Computed values

Compound, Symmetry, Case, Theory, Remark, Result
Ge3Si5, Amm2, -, PET-OMat-S (machine-learned potential), -, θD^el 468.9 K
Al5P2As3, "R3m, #160", "neutral vacant P site (site 1 of 2), 40-atom cell, chemical potentials of the pure elements", GGA-PBE, -, E_f 3.95 eV
ZrHf3S8, "P-3m1, #164", "Ta on the Hf site (site 1 of 2), 1 of 9 replaced", rVV10, "doubtful: the moment doesn't fit the electron count, so bands are partly filled on this k-mesh", total magnetization of the cell 0.607 Bohr magnetons; largest atomic spin magnetic moment 0.178 Bohr magnetons
NaKTe, "Pnma, #62", "(0 0 1)-oriented surface, thickness t = 18.5 Å", GGA-PBEsol, -, calculated minimum direct band gap 1.884 eV
B19 WIr, Pmma, -, r²SCAN, -, electronic density of states near the Fermi level (within about 0.2 eV) 0.596 states/eV per atom; average band velocity magnitude at EF 5.634 10⁵ m/s
C14 Co2Ta, "P63/mmc, #194", -, GGA-PBE, -, magnetization M 0.28 μB/atom
Fe3Mn, "Cmmm, #65", "Co on the Mn site, 25% Co-doped", GGA-PBE, doubtful, electronic density of states near the Fermi level (within about 0.4 eV) 1.002 states/eV per atom; spin polarisation of the electronic states near the Fermi level 24.21 %; total magnetization of the cell 31.1 Bohr magnetons; largest atomic spin magnetic moment 2.354 Bohr magnetons
YSbO4, "P2/c, #13", -, MACE-MPA-0+D3(BJ) (machine-learned potential), -, compression modulus 120 GPa
NaKSb2O6, "R3, #146", -, HSE06@PBE, -, calculated largest gap near EF 4.204 eV; calculated ε(lowest unoccupied) − ε(highest occupied) 4.204 eV
ZrHfGe2O8, "P422, #89", -, r²SCAN, -, calculated Eg 4.20 eV
Li, Im-3m, "neutral C interstitial, 54-atom cell, from the pure elements", r²SCAN, doubtful: it includes the strain energy of another functional's geometry, E_f 1.66 eV
Td-IrTaTe4, -, -, PBE+D3(BJ), -, ΔHf -0.34 eV per atom
PtTiSi2, -, "film, in (010) orientation,, film thickness ~9 Å, plane indexed on the ordered lattice", r²SCAN, -, WF 4.84 eV
CdInSrSb2, "P3m1, #156", -, rVV10, -, ΔHf -0.42 eV per atom
γ-CsPbI3, Pnma, "(010) surface, 7.3 Å film", GGA-PBE, -, surface energy σ 0.14 J m⁻²
Zn2EuPAs, "P3m1, #156", "(11-20)-oriented surface, thickness t = 6.1 Å", r²SCAN, doubtful, electronic density of states near the Fermi level (within about 0.2 eV) 0.417 states/eV per atom